Computed values

Q: What does HSEsol give for the (101) americium oxychloride surface in P4/nmm (film 13.6 angstroms in thickness)?
A: The maximum atom-resolved spin moment is 5.387 μB.

Task: estimate the HSE06 result for Ge substituting for Nb in A15 Nb3Sn in Pm-3n (1 in 24).
Answer: density of states N(E) averaged over approximately EF ± 0.4 eV 0.686 states/eV per atom

Task: estimate the r2SCAN result for a neutral interstitial carbon atom in Mn1 Pd14 Ti1 in P4/mmm (calculated in a cell of 32 atoms) (remark: doubtful).
Answer: net μ_spin per cell 10.16 μB

Task: estimate the r2SCAN result for a neutral calcium vacancy in Ca6 In1 O8 in Fm-3m (calculated in a cell of 30 atoms).
Answer: density of states N(E) averaged over approximately EF ± 0.4 eV 0.870 states/eV per atom